First-principles data

Q: What does HSE12s give for TiPtAl2 in P21/m?
A: The DOS near EF (about ±0.2 eV) is 0.343 states/eV per atom.

Q: What does DFT-LDA give for LaAu5 in P6/mmm, No. 191?
A: The DOS near EF (about ±0.2 eV) is 0.480 states/eV per atom.